Computed values

monoclinic MoBr₂Cl₂ (No. 12) was studied in HSE06 hybrid DFT (remark: doubtful: it includes the strain energy of another functional's geometry), where its enthalpy of mixing ΔH_mix from the C2/m end members MoBr₄ and MoCl₄ equals -7.945 meV atom⁻¹.